Task: estimate the r²SCAN+rVV10 result for the removal of one surface atom as PBr3(g) on initially bare InP(110), after adsorbing 8.2 Br per nm² (1.47 nm² cell) (remark: not checked against measurements; a rebuilt layer, which a real surface needn't reach; an upper bound).
Answer: removal energy (at the easiest site found, with any ligands taken from the surface) 4.36 eV

Task: estimate the rev-vdW-DF2//r²SCAN+rVV10 result for the removal of one surface atom as SiF4(g) on Si(111) bearing one F per top Si atom, following adsorption of 1.7 F per nm² (in-plane supercell area: 1.15 nm2) (remark: not checked against measurements; a rebuilt layer, which a real surface needn't reach; an upper bound; its electronic state is in doubt).
Answer: removal energy (at the easiest site found, with any ligands taken from the surface) 1.31 eV

Q: What does r²SCAN+rVV10 give for the removal of one surface atom as TiI4(g) on rearranged form of bare C54-TiSi2(001), after adsorbing 11.5 I per nm² (in-plane supercell area: 1.57 nm2) (remark: not checked against measurements; a rebuilt layer, which a real surface needn't reach; an upper bound)?
A: The removal energy (at the easiest site found, with any ligands taken from the surface) is 0.39 eV.

Q: What does rev-vdW-DF2//r²SCAN+rVV10 give for the removal of one surface atom as Ru(g) on H adsorbed on clean Ru(10-10), coverage 6.5 nm⁻² (in-plane supercell area: 0.92 nm2) (remark: not checked against measurements; an upper bound; its electronic state is in doubt; r2SCAN+rVV10's magnetism here may be an artefact)?
A: The removal energy (at the easiest site found, with any ligands taken from the surface) is 8.25 eV.